tetragonal PbMnAg₂S₄ (space group #121) was studied in HSE06 (remark: doubtful: it relaxed to a cell whose proportions differ from the given one's by over 8%), where its highest spin moment of any atom equals 4.474 μ_B.
Within PBEsol+D3(BJ), orthorhombic CuGeO3 (space group Pmma) (remark: not the ground state) is found to have a highest spin moment of any atom of 0.584 μ_B.